Calculated properties

Ba2SrIn3Ge3H3 [R3], on the lattice of Ba2SrIn3Sn3H3 by HSE06 -> theoretical E<sub>g</sub> 0.4 eV
CoGaAl<sub>2</sub> [Cmcm] by r2SCAN+rVV10 -> theoretical E<sub>g</sub> 0.0 eV
BaMg2P2O8 [P-3], -1% biaxial strain in the (0001) plane by r2SCAN -> theoretical E<sub>g</sub> 5.6 eV
Na<sub>3</sub>PSe<sub>4</sub> [Pmn2<sub>1</sub>] by M06 -> theoretical E<sub>g</sub> 3.6 eV
MnFe<sub>2</sub>Pt<sub>9</sub> [P4/mmm] by PBEsol (remark: not the ground state) -> theoretical E<sub>g</sub> 0.0 eV
chalcopyrite AgInTe<sub>2</sub> by HSE06 -> theoretical E<sub>g</sub> 1.0 eV [experiment: band gap 0.96 eV (chalcopyrite)]
BaAg<sub>2</sub>SnSe<sub>4</sub> [I-4] by HSE06 (remark: doubtful: the cell's symmetry or starting geometry may have kept it from a lower structure) -> theoretical E<sub>g</sub> 0.0 eV [experiment: BaAg2SnSe4 (orthorhombic, I222): band gap 1.42 eV]
CuFeBi [P4/nmm] by HSE06 -> theoretical E<sub>g</sub> 0.0 eV